Calculated properties

With PET-MAD-S 1.6 (machine-learned potential), we obtain for ordered Ba0.25Ca0.75Ge2 (R32) (-1.5% [0001] uniaxial strain) (remark: without LO-TO splitting) a top zone-centre optical mode of 241 1/cm.
With PET-OMat-S (machine-learned potential), we obtain for NaLi2BiI6 (R3) ((0001) plane strained biaxially by -1.5%) an E_strained − E_unstrained of 1.423 meV per atom and an avg. in-plane stress (+ = tension) of -0.427 GPa.
With DFT (PBEsol), we obtain for SnTe3 (P4/mmm) a min. optical phonon freq. at Γ (imag. as negative) of 40.06 1/cm.
With DFT (PBEsol), we obtain for Al6PAs5 (C222) a compression modulus of 75 GPa.
With DFT (r2SCAN), we obtain for ordered Ca2Se0.5S2.5 (Cm) a heat of formation of -1.8 eV/atom.
Calculations on ordered Zn0.6Mg0.4S0.2Te0.8 (R3m) (lattice parameters set to Cd3Mg2STe4 values) with AK13 yield a calculated E_gap of 1.4 eV.
With DFT (PBEsol), we obtain for ordered ZnGa0.5Al1.5O4 (R-3m) ((0001) plane strained biaxially by -1.2%) a min. optical phonon freq. at Γ (imag. as negative) of 180.1 1/cm, an isotropic average of the lattice thermal conductivity tensor at 300 K of 27.96 W/(m K), a κph(300 K) perpendicular to the c axis of 27.52 W/(m K), a lattice thermal conductivity in the c direction at 300 K of 28.82 W/(m K) and an average lattice thermal conductivity of the isotopically pure crystal at 300 K of 28.64 W/(m K).
Calculations on TiSnS4 (P3m1) (-3% biaxial strain in (0001), no Poisson relaxation) with PET-OMat-S+D3(BJ) (machine-learned potential) (remark: without LO-TO splitting) yield a top zone-centre optical mode of 395 1/cm.